DFT results

compound  symmetry  system  theory  remark  result
Li4NiSn4O12  C2/m, monoclinic  -  r2SCAN  -  shear modulus 57 GPa; Young's modulus 144 GPa
LiZnGaAs2  P-4m2, tetragonal  -  r2SCAN+rVV10  -  volume 19.2 Å³/atom
Hf4AlPb2N2  P-6m2, hexagonal  spin polarization neglected  r2SCAN+rVV10  -  volume 18.7 Å³/atom
GaAlS3  Cmc2_1, orthorhombic  -  r2SCAN+rVV10  -  volume 19.6 Å³/atom
MgTa2N4  R-3, rhombohedral  Ga substitutional on Mg  the study of a defect in HSE06 (with r2SCAN's lattice and size correction)  -  Ga's donor level below the conduction-band bottom, by HSE06 0.56 eV; defect's acceptor level by HSE06, above the valence-band top 3.79 eV; defect's deepest level by HSE06, from the nearer band edge 0.56 eV
MgTa2O6  Pbcn  -  r2SCAN  -  net magnetic moment 0.00 μB/atom
AlGeTe  P-3m1, trigonal  -  r2SCAN+D4  -  bulk modulus 29 GPa
Ba2RhPdB2N2  P-4m2, tetragonal  -  r2SCAN  -  volume 16.1 Å³/atom
KLu2CuSe4  Cmcm, orthorhombic  -  r2SCAN+rVV10  -  formation energy -1.69 eV/atom
HgC8F15  P-1, triclinic  -  HSE06  -  theoretical band gap 5.30 eV
Mg7PtV16O48  P-1  -  r2SCAN  -  theoretical band gap 1.23 eV
TiNb3O4  I4/mmm  -  r2SCAN  -  formation energy -2.37 eV/atom
ScIr5As  P4/mmm, tetragonal  (001) surface plane  r2SCAN  -  surface energy 1.26 J/m2
La23GdCu7AuO48  P1, triclinic  -  r2SCAN+U  the magnetic order is undecided  net magnetic moment 0.09 μB/atom
CdSe3I2  P-1  -  r2SCAN  -  formation energy -0.33 eV/atom
Ga12SbAs2P9  Cm  -  r2SCAN+rVV10  -  energy above competing phases 32 meV/atom